Calculated properties

formula	system	theory	remark	core-level S 2p binding-energy shift (relative to S on O's site at charge 0) [eV]	initial-state part of the S 2p shift (relative to S on O's site at charge 0) [eV]	final-state (screening) part of the S 2p shift (relative to S on O's site at charge 0) [eV]
baddeleyite-type hafnium dioxide	(S(O)–Y(Hf)) defect complex, charge +1, on the O site with 3 Hf at 2.04 to 2.14 Å, atom: S with 1 O at 1.71 Å, 3 Hf at 2.51 to 2.67 Å and 1 Y at 2.71 Å, part of the defect	r2SCAN ΔSCF	such values missed their lab check, which had only other elements	2.86	2.80	0.06